First-principles data

orthorhombic Ba2PbTiO6 [Amm2, No. 38]
functional: HSE06
volume: 14.5 Å³ per atom